Calculated properties

According to PET-OMat-S (machine-learned potential), Zn substituting for Si in Co3Si (I4/mcm) (1 in 8) has an energy of substitution of 2.01 eV.

According to WC, Zn substituting for Cu (next to 6 Au and 6 Cu) in Au4Cu5 (I4/mmm) (1 in 15) (remark: doubtful: it includes the strain energy of another functional's geometry) has an energy of substitution of -0.57 eV.

According to AM05, Y replacing Sb (6-fold site) in rhombohedral Sb4Te3 (R-3m, No. 166) (1 in 16) has an energy of substitution of -2.91 eV.

According to HSE, Se replacing F in orthorhombic RbH2OF (Pnma, No. 62) (1 in 8) has an energy of substitution of 5.15 eV.

According to HSE, Zn substituting for In (4-fold site) in Ba2Mg4In3Ga (C222) (1 in 9) has an energy of substitution of 0.50 eV.

According to GGA-PBEsol, Al replacing Ge (site 1 of 2) in tetragonal LaGe2TaO8 (I-4, No. 82) (1 in 4) has an energy of substitution of -1.27 eV.

At the LDA level, Ca substituting for Ba in KBaSb (P63/mmc) (1 in 12) (remark: doubtful: it includes the strain energy of another functional's geometry) shows an energy of substitution of 0.35 eV.

At the HSE level, Se replacing Te (next to 3 Ge and 3 Sc) in a sheet of ScGeTe3 (1 in 12) shows an energy of substitution of -0.61 eV.